Calculated properties

| crystal | case | theory | remark | activation barrier (largest rise from a minimum to a saddle) [eV] | transition-state energy (relative to the separated reactants) [eV] |
|---|---|---|---|---|---|
| α-cristobalite SiO2(101) with 4.9 single silanols per nm² | reaction O-SiH(NMe2)2* + NH3 → O-SiH(NH2)(NMe2)* + HNMe2 (co-reactant's ligand exchange; following O-H* + SiH(NMe2)3 → O-SiH(NMe2)2* + HNMe2; the grafted Si is bonded to one O of the surface), 1.63 nm² cell | ωB97M-V//r2SCAN+rVV10 with a CCSD(T) cluster correction | r2SCAN+rVV10 missed its lab check on barriers; a higher saddle may lie on the way; the saddle covers only a later part of the step; the saddle may be that of another motion | 0.72 | 0.06 |